{"formula": "Mg₂Hg₃S₅", "sg": "I4̄m2", "xc": "MS1", "electron effective mass [electron masses]": 0.15}
{"formula": "Ga₂SiGeO₆", "sg": "P31m", "case": "at p = 12 GPa", "xc": "mBEEF", "electron effective mass [electron masses]": 0.37}
{"formula": "SnGeO4", "sg": "Cm", "xc": "GGA-PBEsol", "remark": "doubtful: two programs disagree under PBEsol", "electron effective mass [electron masses]": 0.21}
{"formula": "HgClI", "sg": "P2₁/m", "xc": "r2SCAN+rVV10", "electron effective mass [electron masses]": 0.37}
{"formula": "AgF₂H", "sg": "R3̄m", "case": "(0001) biaxial strain, ε = +2%", "xc": "LDA", "electron effective mass [electron masses]": 0.55}
{"formula": "C2H6Zn", "sg": "P21/c", "case": "on the lattice of C2H6Hg", "xc": "r2SCAN+D3(BJ)", "electron effective mass [electron masses]": 0.64}
{"formula": "BaCaY4O8", "sg": "F-43m", "xc": "r²SCAN", "electron effective mass [electron masses]": 0.47}
{"formula": "aluminum tetraoxycarbide (Al₄CO₄)", "sg": "Cmc2₁", "xc": "WC", "electron effective mass [electron masses]": 0.38}